With PBE+D3(BJ), we obtain for the (001) facet of alpha-cristobalite germania (d_slab = 9.1 Å) an electron affinity of 6.14 eV.

With rSCAN, we obtain for the (110) facet of Cu₅Ni (space group P4/mmm) (d_slab = 7.1 Å) (remark: doubtful: it includes the strain energy of another functional's geometry) a surface energy of 1.85 J/m².

Calculations on a (10-10) film of FeSi (about 7 Å thick, with Pb for the outermost Si) with DFT-LDA yield a magnetic moment of 0.56 μB per atom.

Calculations on the (100) facet of SnSiO₄ (space group I-4) (d_slab = 5.3 Å) with GGA-PBEsol (remark: doubtful) yield a shortest distance between two atoms of 1.667 Å.

Calculations on an atomically thin sheet of MoWTe₄ (space group Pm) (layer count 1) with PET-OMat-S (machine-learned potential) (remark: doubtful: it includes the strain energy of another functional's geometry) yield a formation energy of -0.18 eV per atom.

With DFT-LDA, we obtain for the (110) surface of NiCu2 (space group Fm-3m) (11.3 Å film) a surface energy of 1.70 J/m².

Calculations on an In dopant on a Mg site in ZnMg₃O₄ (space group Pm-3m) (substitution level 1/12) with PW91 (remark: doubtful) yield a net spin moment of the cell of 0.003 μB and a largest spin moment on one atom of 0.000 μB.

With GGA-PBEsol, we obtain for a neutral K interstitial in K4NaCl5 (space group I4/m) (30-atom cell, from the pure elements) a formation energy of 1.92 eV.

Calculations on the (110) facet of PtZrSi (space group F-43m) (d_slab = 10.7 Å) with HSE06@PBE (remark: doubtful: the step to a band edge, which was taken from another method's bands, may not hold here) yield a calculated smallest direct gap of 0.484 eV.

Experiment gives the (110) surface of InSb (F-43m) an electron affinity of 4.59 eV (single crystal, (110) face, photoelectric threshold minus gap). With r²SCAN, we obtain for the (110) facet of indium(III) antimonide (d_slab = 7.0 Å) an electron affinity of 4.30 eV.

As measured, bulk Cr (bcc, Im-3m) has a band gap of 0 eV (a metal, no gap). Calculations on the (111) facet of chromium metal (space group Im-3m) (d_slab = 8.9 Å) with WC yield a calculated band gap of 0.00 eV.

Calculations on the (001) facet of B1 niobium monocarbide (d_slab = 11.1 Å) with GGA-PBEsol yield a mean distance to the nearest neighbour of 2.167 Å, a distance between the film's outermost nuclei of 9.002 Å and a shortest distance between two atoms of 2.087 Å.

Calculations on the (111) facet of L12 Fe₃Al (d_slab = 6.2 Å) with r²SCAN+rVV10 yield a work function of 4.87 eV.

Calculations on the (110) facet of B2 cobalt aluminide (d_slab = 8.1 Å) with r²SCAN (remark: doubtful: it includes the strain energy of another functional's geometry) yield a surface energy of 2.48 J/m².

Calculations on In2NAs (space group P3m1) with GGA-PBE yield a density of states within about 0.4 eV of the Fermi level of 0.190 states/eV per atom.

Calculations on neutral Li on the In site in GaInLi₃ (space group R3m) (35-atom supercell) with vdW-DF-C09 yield a density of states within about 0.4 eV of the Fermi level of 0.220 states/eV per atom.

Calculations on a N dopant on a S site in 2H-tungsten disulphide (space group P6₃/mmc) (+2% biaxial strain in the (0001) plane, 1/16 doping) with PBE+D3(BJ) yield a substitution energy of 1.78 eV.

With GGA-PBE, we obtain for Sc₄YN₅ (space group C2/m) a volume of 12.2 Å³ per atom.

With MACE-MPA-0 (machine-learned potential), we obtain for Hg₄MgS₅ (space group I-4m2) a formation energy of -0.39 eV per atom.

With r²SCAN0+D4, we obtain for the (100) facet of Na₃K₂Cl₅ (space group I4/mmm) (d_slab = 8.4 Å) an electron affinity of 0.81 eV.

Calculations on MoWTa (space group Cmmm) with r²SCAN yield a formation energy of -0.11 eV per atom.

Calculations on a Cd dopant on a Na site (site 1 of 2) in Na₄KCl₅ (space group C2/m) (substitution level 1/12) with r²SCAN yield a lattice constant a of 7.048 Å, a lattice constant b of 4.070 Å, a lattice constant c of 16.89 Å, a mean distance from the doped site to its 6 nearest neighbours of 2.964 Å and a change in volume per atom of 1.927 %.

Calculations on the (100) surface of Sr2MgWO6 (space group I4/m) (11.0 Å film) with DFT-LDA yield a surface energy of 1.60 J/m².

Calculations on CoNi2Si3Ge3 (space group Imm2) with GGA-PBE yield a density of states within about 0.4 eV of the Fermi level of 0.288 states/eV per atom and an energy of mixing from CoNi2Si6 and CoNi2Ge6 in the Immm structure of 47.00 meV/atom.

Calculations on the (100) surface of IrCoNiSi6 (space group I4mm) (3.9 Å film) with GGA-PBE yield a density of states within about 0.2 eV of the Fermi level of 0.428 states/eV per atom.

With GGA-PBEsol, we obtain for In₅P₃As₂ (space group R3m) an elastic constant C44 of 26.02 GPa, a Poisson's ratio (Hill average) of 0.291, a Vickers hardness (empirical estimate) of 4.497 GPa, a longitudinal speed of sound in a polycrystal of 4.447 km/s, a transverse speed of sound in a polycrystal of 2.412 km/s and an elastic Debye temperature of 268.8 K.

With PET-OMat-S (machine-learned potential), we obtain for an atomically thin sheet of AlB₃N₄ (remark: doubtful: the cell and its end members may not have kept one structure) an energy of mixing from BN and AlN as such sheets of 245.7 meV/atom.

Calculations on CuSi₂P₃ (space group P3m1) with GGA-PBEsol yield a density of states within about 0.4 eV of the Fermi level of 0.366 states/eV per atom.

With GGA-PBE, we obtain for Sn₂Hg₂CaSr₃ (space group P-4m2) a transverse speed of sound in a polycrystal of 1.980 km/s and an elastic Debye temperature of 204.9 K.

In the lab, Au (fcc, Fm-3m) shows a mean surface energy of 1.4 J/m². Calculations on the (111) facet of gold (d_slab = 16.5 Å) with EAM (force field) yield a surface energy of 1.20 J/m².

With HSE, we obtain for Ge₂TeSe (space group Pm) (remark: doubtful) a calculated band gap of 0.18 eV.

Calculations on Pb₅SSe₄ (space group Immm) with SevenNet-l3i5 (machine-learned potential) yield a formation energy of -0.56 eV per atom.